formula & symmetry & system & method & result \\
\hline
AuGeAs & C2 & - & r2SCAN+rVV10 & net magnetic moment μ 0.00 μB/atom \\
SrPbSe$_2$ & P4/mmm & - & r2SCAN+rVV10 & formation energy -1.53 eV/atom \\
Zn$_4$Te$_3$Se & P$\bar{4}$3m & Mg$_\text{i}$ & the study of a defect (r2SCAN+rVV10, against HSE06's band edges) & ΔH$_f$ of the defect at E$_F$ = E$_{VBM}$ + E$_g$/2 in its most favorable growth limit 1.86 eV; energy to form the interstitial from its elemental reservoir at a mid-gap Fermi level 0.57 eV \\
orthorhombic Lu$_2$W$_3$O$_{12}$ & - & O$_\text{i}$ & DFT (r2SCAN) & binding energy for single-O insertion -1.16 eV; relaxation volume Ω$_{rel}$ of an interstitial oxygen atom 1.1 Å^3; ΔM$_{tot}$ of the cell on adding one O atom 0.00 Bohr magnetons \\
Sn$_3$GeO$_8$ & Immm & S$_\text{i}$ & r2SCAN, against HSE06's band edges & min(E$_T$ − E$_V$, E$_C$ − E$_T$) for the deepest defect level 0.89 eV \\
Hf$_3$Ni$_5$ (111) surface & Cmcm & NSP calculation & DFT (r2SCAN) & E$_{surf}$ 2.08 J m⁻² \\
matlockite-type PbBrF & - & - & r2SCAN+rVV10 & rigidity modulus 20 GPa; modulus of elasticity 53 GPa \\
KCrZrS$_4$ & P2/m & - & r2SCAN+rVV10 & cell volume per atom 23.6 Å^3/atom \\
SrCaGe (001) surface & Pnma & - & r2SCAN+rVV10 & E$_{surf}$ 0.79 J m⁻² \\
Ni$_2$Te$_4$Br & C2/m & - & r2SCAN+rVV10 & ρ 6.82 g/cm^3; energy relative to competing phases 130 meV/atom; energy of cohesion 3.22 eV/atom; Fermi-level density of states 0.42 per eV per atom \\
Pt$_4$Cu$_3$Ge & P4/mmm & - & DFT (r2SCAN) & computed E$_g$ 0.00 eV \\
Heusler ScPt$_2$In (110) surface & - & - & DFT (r2SCAN) & electron work function 4.16 eV \\